Simulation summary

Compound & Symmetry & Case & Functional & Remark & Result \\
\hline
Pt4Ni3Al2 & C2/m & neutral Ni vacancy (next to 4 Al and 8 Pt), 36-atom cell & r²SCAN & - & average outward displacement of the defect's nearest neighbors -0.025 Å; maximum host-atom displacement Δr$_{max}$ 0.062 Å \\
Ti3Pd3Ge2Si & P-62m & (10-10) surface, 17.0 Å film & HSE & doubtful: it includes the strain energy of another functional's geometry & γ$_{surf}$ 2.15 J/m^2 \\
SrCa3Zn2 & P4/mmm & (101) surface, 14.3 Å film & HSE & doubtful & density of states within about 0.2 eV of the Fermi energy 0.804 states/eV per atom \\
orthorhombic perovskite barium titanium oxide & - & indium at the titanium position, 1/8 substitution & AM05 & doubtful: the moment doesn't fit the electron count, so bands are partly filled on this k-mesh & total magnetic moment per cell 0.555 μ_B; maximum local spin moment 0.030 μ_B \\
Nb2WMo & P4/mmm & - & GGA-PBEsol & - & Debye temperature from elastic constants 356.2 K \\
Co$_{3}$Rh$_{2}$Ru$_{2}$ (11$\bar{2}$0) & #160 & slab thickness = 5.2 Å & vdW-DF2 & - & E$_{vac}$ − E$_{F}$ 4.95 eV \\
AsNiZn & #216 & indium at the zinc position, 1/8 substitution & HSE & - & substitution energy 0.29 eV \\
AlV$_{15}$ & #221 & neutral vacancy on the vanadium sublattice (site 2 of 4), supercell of 32 atoms & r²SCAN & - & density of states within about 0.4 eV of the Fermi energy 1.282 states/eV per atom \\